tetragonal MgAgBi (P4/nmm, No. 129), S dopant on a Bi site, 1/8 substitution | DFT (r2SCAN) | substitution energy: -0.99 eV
tetragonal Cu2NiAsS4 (I-42m, No. 121), Co dopant on a Ni site, 1/4 substitution | MACE-MPA-0 (machine-learned potential) | substitution energy: 0.14 eV
orthorhombic Sc3Te4 (Cmmm, No. 65), Br dopant on a Te site (5-fold site), 1/16 substitution | DFT (r2SCAN) | substitution energy: 0.14 eV
hexagonal YbB2 (P6/mmm, No. 191), O dopant on a B site, 1/36 substitution | DFT (r2SCAN) (remark: doubtful) | substitution energy: -2.60 eV
MnB (Cmcm), Cr substituting for Mn, 1 in 12 | DFT (r2SCAN) | substitution energy: 0.28 eV
Tl2ZnSnSe4 (I-42m), Bi substituting for Zn, 1 in 4 | DFT (r2SCAN) | substitution energy: 2.08 eV
tetragonal Ir5InAl4 (P4/mmm, No. 123), Cd dopant on an In site, 1/4 substitution | DFT (r2SCAN) | substitution energy: 0.20 eV
half-Heusler ZrPdGe, Hf dopant on a Zr site, 1/8 substitution | DFT (PBEsol) | substitution energy: 0.21 eV
monoclinic SrCa4O5 (C2/m, No. 12), P dopant on an O site (next to 4 Ca and 2 Sr), 1/15 substitution | hybrid DFT (HSE06) | substitution energy: 7.09 eV
trigonal In3GaAl4P8 (P3m1, No. 156), Zn dopant on a Ga site, 1/4 substitution | MACE-MPA-0 (machine-learned potential) | substitution energy: 0.29 eV
orthorhombic Ba2Au3CuAs4 (C222, No. 21), Sb dopant on an As site (site 3 of 3), 1/12 substitution | PET-MAD-S 1.6 (machine-learned potential) | substitution energy: -0.16 eV
orthorhombic NbPt2 (Immm, No. 71), Cd dopant on a Nb site, 1/9 substitution | DFT (PBEsol) | substitution energy: 2.36 eV
trigonal NbW3S3Se5 (P3m1, No. 156), N dopant on a S site (site 1 of 3), 1/9 substitution | HSE06+D3(BJ) | substitution energy: 2.46 eV
Ti2Co3Al3 (P4mm), Pb substituting for Al (12-fold site), 1 in 12 | MACE-MPA-0 (machine-learned potential) | substitution energy: 2.03 eV
hexagonal TiS (P-6m2, No. 187), O dopant on a S site, 1/18 substitution | DFT (LDA) (remark: doubtful: it includes the strain energy of another functional's geometry) | substitution energy: -0.79 eV
orthorhombic CuSiO3 (Pmma, No. 51), P dopant on an O site (2-fold site), 1/18 substitution | r2SCAN+D3(BJ) (remark: not the ground state) | substitution energy: 5.57 eV